DFT results

r²SCAN with HSE06 band edges run on Pt₃Al/a-Al₂O₃ (remark: a learned potential made the glass; doubtful) finished: EF − Ev at the interface = 3.373 eV
r²SCAN with HSE06 band edges run on Ir3Ni on amorphous Al2O3 (remark: a learned potential made the glass; doubtful) finished: EF − Ev at the interface = 3.435 eV
r²SCAN with HSE06 band edges run on largely disordered PbRu/a-ZrO₂, interfacial oxygen 2 nm⁻² (remark: a learned potential made the glass; doubtful) finished: EF − Ev at the interface = 3.303 eV
r²SCAN with HSE06 band edges run on crystalline Ta₃V/a-Al₂O₃, interfacial oxygen 7 nm⁻² (remark: a learned potential made the glass; doubtful) finished: EF − Ev at the interface = 3.922 eV
r²SCAN with HSE06 band edges run on largely disordered Ru3Lu on amorphous HfO2 (remark: a learned potential made the glass; doubtful) finished: EF − Ev at the interface = 3.939 eV
r²SCAN with HSE06 band edges run on largely disordered IrTi/a-HfO₂, interfacial oxygen 4.5 nm⁻² (remark: a learned potential made the glass; doubtful) finished: EF − Ev at the interface = 3.76 eV
r²SCAN with hybrid band edges run on a-Al₀.₇Be₀.₃O₁.₁₆N₀.₁₃ gate dielectric on GaN (remark: a learned potential made the glass) finished: VBO (hole barrier) = 0.88 eV
r²SCAN with HSE06 band edges run on crystalline NbAlC₂/a-HfO₂, interfacial oxygen 7 nm⁻² (remark: a learned potential made the glass; doubtful) finished: EF − Ev at the interface = 3.823 eV
r²SCAN with HSE06 band edges run on crystalline Hf₃TaN₄/a-HfO₂, interfacial oxygen 2 nm⁻² (remark: a learned potential made the glass; doubtful) finished: EF − Ev at the interface = 4.078 eV
r²SCAN with HSE06 band edges run on Re₃Hf/a-ZrO₂ (remark: a learned potential made the glass; doubtful) finished: EF − Ev at the interface = 4.038 eV
r²SCAN with HSE06 band edges run on crystalline NbPt/a-ZrO₂, interfacial oxygen 2 nm⁻² (remark: a learned potential made the glass; doubtful) finished: EF − Ev at the interface = 3.734 eV
r²SCAN with HSE06 band edges run on Os/a-Al₂O₃ (remark: a learned potential made the glass; doubtful) finished: EF − Ev at the interface = 3.874 eV
r²SCAN with hybrid band edges run on a-Ga₀.₉La₀.₁O₁.₀₉N₀.₂₇ gate dielectric on 4H-SiC (remark: a learned potential made the glass) finished: VBO (hole barrier) = 1.62 eV
r²SCAN with HSE06 band edges run on largely disordered Sc₃Cd/a-HfO₂ (remark: a learned potential made the glass; doubtful) finished: EF − Ev at the interface = 4.545 eV
r²SCAN with hybrid band edges run on a-B₀.₇Hf₀.₃O₁.₆₅ gate dielectric on 4H-SiC (remark: a learned potential made the glass) finished: VBO (hole barrier) = 2.699 eV
r²SCAN with hybrid band edges run on a-Hf₀.₉Sc₀.₁O₁.₆₇N₀.₁₉ gate dielectric on GaN (remark: a learned potential made the glass) finished: VBO (hole barrier) = 0.54 eV
r²SCAN with hybrid band edges run on a-Ba₀.₈Nb₀.₂O₁.₁₁N₀.₁₂ gate dielectric on 4H-SiC (remark: a learned potential made the glass) finished: VBO (hole barrier) = 1.475 eV
r²SCAN with HSE06 band edges run on Mo₃Pb/a-HfO₂ (remark: a learned potential made the glass; doubtful) finished: EF − Ev at the interface = 3.618 eV
r²SCAN with HSE06 band edges run on crystalline Mo₃AlN₄/a-Al₂O₃, interfacial oxygen 4.5 nm⁻² (remark: a learned potential made the glass; doubtful) finished: EF − Ev at the interface = 3.252 eV
r²SCAN with HSE06 band edges run on crystalline Hf₃AlC₄/a-ZrO₂, interfacial oxygen 2 nm⁻² (remark: a learned potential made the glass; doubtful) finished: EF − Ev at the interface = 4.323 eV
r²SCAN with hybrid band edges run on a-Ba₀.₈Nb₀.₂O₁.₃ gate dielectric on GaN (remark: a learned potential made the glass) finished: VBO (hole barrier) = -0.072 eV
r²SCAN with HSE06 band edges run on CoSr on amorphous ZrO2 (remark: a learned potential made the glass; doubtful) finished: EF − Ev at the interface = 4.381 eV
r²SCAN+rVV10 with HSE06 band edges run on single-layer Bi₂Se₃/Cu(111) interface (remark: this method failed a lab check: a barrier's change between two contacts, against spectra) finished: EF − Ev at the interface = 1.805 eV
r²SCAN with hybrid band edges run on a-Ga₀.₉Zr₀.₁O₁.₅₅ gate dielectric on 4H-SiC (remark: a learned potential made the glass) finished: VBO (hole barrier) = 2.499 eV
r²SCAN with HSE06 band edges run on Al₃Co/a-HfO₂ (remark: a learned potential made the glass; doubtful) finished: EF − Ev at the interface = 4.474 eV
r²SCAN+rVV10 with HSE06 band edges run on Cmce CoGe2(110) on Fm-3m PbS(110) (remark: this method failed a lab check: a barrier's change between two metals on one substrate) finished: EF − Ev at the interface = 0.41 eV
r²SCAN with hybrid band edges run on a-Ba₀.₇Nb₀.₃O₁.₄₅ gate dielectric on 4H-SiC (remark: a learned potential made the glass) finished: VBO (hole barrier) = 1.964 eV
r²SCAN with HSE06 band edges run on Ni3Ga on amorphous HfO2 (remark: a learned potential made the glass; doubtful) finished: EF − Ev at the interface = 3.706 eV
r²SCAN with HSE06 band edges run on crystalline MoW on amorphous Al2O3 with 4.5 O/nm² between them (remark: a learned potential made the glass; doubtful) finished: EF − Ev at the interface = 3.763 eV
r²SCAN with HSE06 band edges run on Ni₃Tc/a-HfSiO₄ (remark: a learned potential made the glass; doubtful) finished: EF − Ev at the interface = 4.102 eV
r²SCAN with HSE06 band edges run on MgSi3 on amorphous HfO2 (remark: a learned potential made the glass; doubtful) finished: EF − Ev at the interface = 4.504 eV
r²SCAN with HSE06 band edges run on crystalline MoAlN₂/a-ZrO₂, interfacial oxygen 2 nm⁻² (remark: a learned potential made the glass; doubtful) finished: EF − Ev at the interface = 3.764 eV